Computed values

formula	symmetry	system	method	median mean free path of heat carriers [nm]	thermal-conductivity-weighted median phonon group velocity [km s⁻¹]	median phonon scattering time for heat-carrying modes [ps]
F$_4$La$_2$Te	R$\bar{3}$m, No. 166	600 K	r2SCAN	6.6	2.3	2.7
AgPdF4	C2/m	at 300 K	r2SCAN	4.4	2.2	2.1
LaO$_2$SeY	P2$_1$/m, No. 11	600 K	r2SCAN	12	2.5	4.6
Gd$_3$La$_{13}$O$_{24}$	C2, No. 5	600 K	r2SCAN	41	2.5	12
Cu$_2$Mn$_3$NiO$_8$	R$\bar{3}$m, No. 166	300 K	r2SCAN+U	25	3.0	6.5
AsBiSe$_2$Te	R3m, No. 160	300 K	r2SCAN+rVV10	23	1.6	13
Li$_2$NaO$_4$P	Pnma, No. 62	600 K	r2SCAN	6.9	3.8	2.0
beta-zinc orthoarsenite	-	600 K	r2SCAN	8.6	1.9	4.5
BeCrS$_7$Sm$_3$	P6$_3$, No. 173	300 K	r2SCAN	49	2.4	16
Sr6Mn5O15	R32	at 300 K	r2SCAN+U	10	2.8	3.4
AgGaSnSe4	I-4	at 300 K	r2SCAN+rVV10	62	1.5	34
NiTeO4	P21/c	at 300 K	r2SCAN+U	57	3.7	15
AlH$_3$ (aluminum hydride)	R$\bar{3}$c, No. 167	600 K	r2SCAN	25	5.2	5.4
Ti2Pt2InBi	I-42d	at 300 K	r2SCAN	130	2.0	45
orthorhombic silicon diarsenide	-	600 K	r2SCAN+rVV10	39	2.1	16
FeNbTe$_3$	P2$_1$/m, No. 11	600 K	r2SCAN+rVV10	18	1.6	10
Ge$_2$HoIr	Immm, No. 71	300 K	r2SCAN	57	2.0	25
As$_4$Th$_3$	I$\bar{4}$3d, No. 220	300 K	r2SCAN+rVV10	30	2.1	16
ZrS$_3$ (zirconium trisulfide)	P2$_1$/m, No. 11	600 K	r2SCAN+rVV10	29	2.9	8.8
AlInMnSe$_4$	I$\bar{4}$, No. 82	300 K	r2SCAN+rVV10	86	2.0	38
ordered Ba$_{0.2}$Ca$_{0.8}$Te	C2/m, No. 12	300 K	r2SCAN+rVV10	37	1.9	18
CoO$_6$WZn$_2$	R3, No. 146	300 K	r2SCAN+U	20	2.6	6.3
In$_2$SSn	I$\bar{4}$2d, No. 122	600 K	r2SCAN+rVV10	36	1.8	23
Ca$_2$GeO$_4$ (calcium orthogermanate)	Fddd, No. 70	600 K	r2SCAN	14	3.3	3.7